Task: estimate the r²SCAN result for a Ga atom (bonded to 4 O at 1.82 to 1.88 Å) (the lower in coupling of 2 such) in amorphous multicomponent oxide with In, Ga and Zn cations in a mole ratio of 2:1:2 (no defects, quench #1) (remark: such values missed their lab check; a learned potential made the glass).
Answer: ⁷¹Ga quadrupole coupling constant (C_Q) -17.3 MHz and quadrupole asymmetry parameter η 0.39

Task: estimate the ωB97M-V//r²SCAN+rVV10 result for the reaction O-H* + Ru(EtCp)2 → O-Ru(EtCp)* + EtCpH (Ru(EtCp)2 = bis(ethylcyclopentadienyl)ruthenium) at a full inhibitor layer of butanoic acid (bound by nPrCOOH + OH* → C4H7O2* + H2O; 3.4 per nm²) on amorphous SiO2 with 4.1 OH/nm² (in-plane cell area 1.45 nm²) (remark: not checked against measurements; one patch of a glass that a learned potential made; the slab has a lower form).
Answer: ΔE_rxn (separated reactants → adsorbed products) 1.78 eV and overall energy change of reaction from isolated reactants to isolated products 2.07 eV

Task: estimate the HSE result for H_i near the a-HfO2/a-In2O3 interface (amorphous HfO2 layer, 3.0 Å away from interface 2, bonded to 1 oxygen when the charge is +1 and to 3 hafnium when it is -1) (remark: one site in one model; one charge is only metastable; not converged with the cell's size; this method missed its lab check; includes rebonding).
Answer: offset ΔQ of the potential energy minima in the configuration coordinate diagram, +1/-1 23.6 amu^½ Å

Q: What does RPBE give for alumina [No. 167] (corundum structure, uniaxial tension along [2-1-13], all other stress components relaxed)?
A: The Cauchy stress at 1% tensile strain is 3.59 GPa, the Cauchy stress at 2.5% tensile strain is 8.52 GPa, the Cauchy stress at 5% tensile strain is 15.4 GPa, the Cauchy stress at 6.2% tensile strain is 17.9 GPa, the Cauchy stress at 7.5% tensile strain is 19.7 GPa and the Cauchy stress at 8.6% tensile strain is 20.3 GPa.

Task: estimate the ωB97M-V/SMD//B3LYP-D4 result for the wet-etch reaction in which HF in water breaks the Si-Si bond of silicon modeled as a Si(SiH3)(OH)2-SiH3 cluster (plus 3 explicit H2O, etchant conc. 1 M, proceeding associatively) (remark: this method missed its lab check).
Answer: gas-phase electronic energy term in the Gibbs free energy barrier ΔG‡ at 25 °C 23.0 kJ mol⁻¹, implicit solvation contribution to the free energy barrier at 25 °C -13.9 kJ mol⁻¹, vibrational zero-point term in the activation Gibbs energy at T = 25 °C 9.3 kJ mol⁻¹, thermal contribution to the activation enthalpy (excluding zero-point energy) at 25 °C -2.0 kJ mol⁻¹ and activation entropy term −TΔS‡ at 25 °C 54.4 kJ mol⁻¹

Task: estimate the CCSD(T)//ωB97X-D3(BJ) result for the formation of the IrO2⁺/O⁻ ion pair in electron collisions with free IrO3 molecules (remark: not checked against measurements; spin-contaminated).
Answer: thermochemical threshold E_th(0 K) 13.11 eV

Q: What does r²SCAN+rVV10 with HSE06 band edges give for gold incorporated on the boron sublattice in h-boron nitride (remark: such peaks were too low in GaN)?
A: The luminescence peak if a centre of charge -1 captures a hole radiatively is 2.65 eV.

Q: What does r²SCAN+rVV10 give for the removal of one surface atom as ZnF2(g) on originally adsorbate-free amorphous InGaZnO4 following an uptake of 1.7 HF per nm² (1.16 nm² slab cell) (remark: not checked against measurements; a rebuilt layer, which a real surface needn't reach; an upper bound; one patch of a glass that a learned potential made)?
A: The removal energy at the easiest site found, with any ligands taken from the surface is 5.31 eV.

Q: What does B3LYP-D4/C-PCM give for the first transition state for Si-N bond breaking in aqueous etching of SiCN (cluster model Si(CH3)(OH)2-NHSiH3, H2O attack assisted by H3PO4) (3 further explicit waters, etchant at 1 mol/L, associative path; at this point: Si-O forms)?
A: The interatomic distance r(Si-N) for the bond to the departing group is 1.917 angstrom, the magnitude of the unstable-mode frequency is 90 cm⁻¹, the r(Si–O, forming) is 2.286 angstrom and the angle between the forming bond and the leaving-group bond is 175 °.

Q: What does r²SCAN+rVV10 with HSE06 band edges give for interstitial Ar in 2H-WS2 [P63/mmc] (in the growth that favours it most, with chemical potentials relative to the elements of 0 eV for Ar) (remark: a lower state may be missing; not converged with the cell's size; not checked against measurements)?
A: The energy of formation for net charge 0 with the electron chemical potential at the VBM is 3.91 eV and the defect formation energy at mid-gap is 3.91 eV.

Q: What does HSE give for (Ta_WV_Se) pair in suspended monolayer 2H-WSe2?
A: The favored charge state with the Fermi energy at the gap centre is -1 e, the upper end of the range of stable charges is 0.00 e and the q_min (stable charge states) is -1 e.

Task: estimate the ωB97M-V/SMD//B3LYP-D4 result for H3PO4-induced splitting of SiF3-OSi(OH)3 (SiO2 model cluster) at its Si–O bond with H3O⁺ as co-reactant under aqueous conditions (associative reaction path, 1 M etchant as a preformed complex, 3 added explicit waters) (remark: this method missed its lab check).
Answer: electronic energy change on forming the reactant complex from the isolated reactants -45.2 kJ mol⁻¹, electronic energy of the first transition structure (Si–O formation accompanied by H transfer) measured from the reactants at infinite separation -45.2 kJ mol⁻¹, electronic energy of adduct IM1 with respect to the separated reactants -58.4 kJ mol⁻¹, E_elec of the Si–O bond-forming transition state TS2 relative to the sum of the isolated reactant energies -42.3 kJ mol⁻¹, E_el(INT2, adduct) − E_el(separated reactants) -51.4 kJ mol⁻¹ and relative electronic energy of intermediate 3 (adduct, separated reactants as zero) -44.4 kJ mol⁻¹

Q: What does HSE06 ΔSCF on r²SCAN geometries give for an In atom (neighbours O at 2.05, 2.06, 2.19, 2.30 and 2.32 Å; nearest metal Zn at 2.94 Å) in amorphous In-Ga-Zn oxide (In:Ga:Zn = 3:1:2) (defect-free, quenched sample 1) (remark: not checked against measurements; a learned potential made the glass)?
A: The In 3d core-level binding energy shift relative to the In average in the defect-free film is 0.29 eV.

Task: estimate the PBE0-D3(BJ)//ωB97M-V result for the gas-phase reaction ZnBr2 + H2O → ZnBr(OH) + HBr (remark: not checked against measurements; the saddle lies below the separated products; the barrier from the reactants' complex may be much higher).
Answer: one-step activation enthalpy at 298 K relative to the separated reactants 70.5 kJ mol⁻¹

Task: estimate the r²SCAN+rVV10//rev-vdW-DF2 result for Al(CH3)Cl on the mixed aluminum/cobalt-terminated CoAl (110) surface (remark: the same calculation in rev-vdW-DF2 missed its lab check; the slab's lower magnetic state isn't used).
Answer: formation energy relative to Al(s), CH4(g), HCl(g) and H2(g) -2.37 eV

Task: estimate the PBE0-D3(BJ)/SMD//B3LYP-D4 with 12 explicit outer waters result for the acid ionization of [Mn(NH3)(H2O)5]³⁺ in water to H⁺ and the conjugate base [Mn(NH3)(OH)(H2O)4]²⁺ (remark: the same calculation in ωB97M-V/SMD missed its lab check; the method's mean absolute error on like measurements is 2.2 log units; a structure keeps a stray imaginary mode).
Answer: dissociation constant (pKa, 25 °C) -0.4

Q: What does HSE06 on r²SCAN geometries give for one Sb atom dissolved in the fluorosilicate dielectric (SiOF) with 7% F (in charge state +2, E_F = (E_VBM + E_CBM)/2, averaged over the most favourable site per cell) (remark: not checked against measurements; the glass is a bond-switching model)?
A: The solution energy relative to a free antimony atom is 2.12 eV.

Task: estimate the DD-PBE0 result for substitutional Cl on the O site in amorphous In-Ga-O (In:Ga = 1:5) (O site, d(Ga–O) = 1.85, 1.86 Å and d(In–O) = 2.18 Å in the defect-free cell) (remark: a learned potential made the glass; not checked against measurements; one site in one model).
Answer: incorporation energy of ½Cl2 into the O vacancy (initial charge 0, final charge +1, Fermi energy at the CBM, negative if exothermic) -0.86 eV and incorporation energy of ½Cl2 into the O vacancy (initial charge +2, final charge +1, Fermi energy at the CBM, negative if exothermic) -3.63 eV

Q: What does r²SCAN+rVV10 give for a free-standing (001) film of 6 cation layers cut from tetragonal (P42/nmc) Hf0.5Zr0.5O2 (indexed on a 3.6 × 3.6 × 5.2 Å cell, Hf and Zr in alternate planes, with 1 × (O replaced by 2 Cl) on each face per 26 Å² cell) (remark: not checked against measurements; the film left that phase as it relaxed, and what it became depends on the search)?
A: The average bond distance in metal layer 1 counting inward from the surface (mean of top and bottom) is 2.142 angstrom, the average bond distance in metal layer 2 counting inward from the surface (mean of top and bottom) is 2.130 angstrom and the average bond distance in metal layer 3 counting inward from the surface (mean of top and bottom) is 2.118 angstrom.

Q: What does PBEsol ΔSCF on r²SCAN+rVV10 geometries give for a Hf atom (in C11H13Hf; bonded to 11 C, and to 2 O of the surface) of reacted HfCp2Me2 (split into C11H13Hf (on O) and CH3 (on Mo)) on Mo(110) surface with a 1/2 ML (2×1) oxygen overlayer in threefold sites (adsorbate coverage of 0.89 per nm²) (remark: its lab check passed, but had no case like this; its calibration, in a metal, may not carry over; other products may be lower; less sure for a transition metal in a compound)?
A: The E_B(Hf 4f7/2) (E_F = 0, calibrated to one experimental line) is 15.84 eV.

Q: What does r²SCAN + Boltzmann transport with a constant mean free path give for MgNi6Si6 [No. 191] (relaxed using the r2SCAN functional) (remark: not checked against measurements)?
A: The orbital contribution to the transverse MR ratio (3-axis avg., B·λ = 100 T·nm) is 2.1 %, the orbital contribution to the transverse MR ratio (3-axis avg., B·λ = 1000 T·nm) is 50 %, the longitudinal orbital magnetoresistance Δρ/ρ at Bℓ = 100 T nm, averaged over three axes is 1.1 % and the longitudinal orbital magnetoresistance Δρ/ρ at Bℓ = 1000 T nm, averaged over three axes is 20 %.

Q: What does r²SCAN+rVV10 give for the reaction 1/2 Cl2(g) → Cl(surface) on TaN(100) slab (cubic polymorph), initially bare, with Cl surface coverage of 1.3 atoms per square nanometre (0.77 nm² slab cell) (remark: not checked against measurements; the starting surface has a lower form)?
A: The ΔE_r averaged over coverage from 0 to this value is -3.16 eV.

Task: estimate the PBE0-D3(BJ) on r²SCAN+rVV10 geometries result for the reaction B-N + H2 → B-H + H-N of one molecule with one B-N bond in amorphous SiBCN containing 8 atomic percent hydrogen (modeled as Si28B24N54C8H10) (one bond picked for low E_TS, r = 1.46 Å, attacked B coordination: 1 N + 2 C, leaving N coordination: 1 B + 2 Si at 98°/130° to the bond) (remark: the same calculation in r2SCAN+rVV10 missed its lab check on reaction energies; the glass is a bond-switching model; this glass's gap and easiest reactions may be those of defects; the attacked bond doesn't fully break).
Answer: reaction energy relative to the gas-phase molecule and the pristine glass (negative = exothermic) -0.84 eV

Q: What does GGA-PBEsol give for randomly placed interstitial O atoms in Al3Zr [I4/mmm] (D023 structure, 5.8 per 100 lattice sites)?
A: The atomic RMSD from ideal lattice sites is 0.10 angstrom, the largest principal strain against the perfect crystal at equal volume (in any cell, uncertain by up to 2 points) is 1.5 %, the mean number of aluminum neighbours around an interstitial is 3 and the mean number of zirconium neighbours around an interstitial is 0.9.

Q: What does B2GP-PLYP-D3(BJ)//ωB97X-D3(BJ) give for the ClNO + O⁺ + 2e⁻ channel in the electron ionization of gas-phase ClNO2 (remark: not checked against measurements)?
A: The thermochemical threshold E_th(0 K) is 16.61 eV.

Task: estimate the optB88-vdW//rev-vdW-DF2 result for Pt(MeCp)(CH3)3 adsorbed on Pt(111) (remark: the same calculation in rev-vdW-DF2 missed its lab check on binding energies).
Answer: Gibbs adsorption energy within the harmonic approximation at 200 °C and 10 Pa -0.05 eV, Gibbs adsorption energy within the harmonic approximation at 300 °C and 10 Pa 0.25 eV and Gibbs adsorption energy within the harmonic approximation at 400 °C and 10 Pa 0.54 eV

Q: What does harmonic transition-state theory on rev-vdW-DF2 give for the reaction CO* → C* + O* on Rh(211) (remark: this method missed its lab check on barriers)?
A: The log10(k_f/s⁻¹) at 200 °C is -5.8, the log10(k_f/s⁻¹) at 300 °C is -2.8, the log10(k_f/s⁻¹) at 400 °C is -0.6, the base-10 logarithm of the per-site reverse rate constant in s⁻¹ at 300 °C and unit coverages is 1.6 and the reactive sticking coefficient at 300 °C (log10) is -0.3.

Q: What does LDA give for the AbA BcB stacking state of parallel-aligned bilayer H-MoTe2 (strain: +2% biaxial, stacking order: bottom → top, anions: uppercase) (remark: not checked against measurements)?
A: The theoretical E_gap is 0.68 eV.

Q: What does rev-vdW-DF2 give for atomic H on the Si-terminated C54-TiSi2(111) surface (axes a < b < c, 1.5 H atoms/nm², most stable site) (remark: the clean surface is partly reconstructed)?
A: The smallest of the three hydrogen vibration frequencies in the rigid-lattice approximation is 500 cm⁻¹, the median of the three hydrogen vibration frequencies in the rigid-lattice approximation is 995 cm⁻¹ and the highest of the three vibrational frequencies of H (host atoms fixed) is 1400 cm⁻¹.

Q: What does DD-r²SCAN give for rhenium in an interstitial position in silicon-I (total magnetic moment 0 μB for q = +1 and 1 μB for q = 0)?
A: The E(+/0) - E_VBM is 0.71 eV and the E_CBM - E(+/0) is 0.44 eV.
In the lab, Si (Fd-3m) shows a defect level below the conduction band of 0.35 eV (for Re, donor, interstitial, DLTS).

Q: What does ωB97M-V//ωB97X-D3(BJ) give for vapor-phase N2H4 addition to MoO2I2 producing MoO(NH2NH)(OH)I2 (remark: not checked against measurements)?
A: The enthalpy of activation at 298 K (singlet pathway, from separated reactants) is 55.2 kJ mol⁻¹.

Q: What does CCSD(T)//ωB97X-D3(BJ) give for the gas-phase ion-pair formation e⁻ + SiCl(OH)3 → Si(OH)3⁺ + Cl⁻ + e⁻ (remark: not checked against measurements)?
A: The thermochemical threshold E_th(0 K) is 8.27 eV.